Calculated properties

Crystal; Space group; Case; Theory; ΔH_f of the defect at E_F = E_VBM + E_g/2 in its most favorable growth limit [eV]
monoclinic AlNbO4; C2/m; Cr on Al's site; the study of a defect (r2SCAN, against HSE06's band edges); 0.14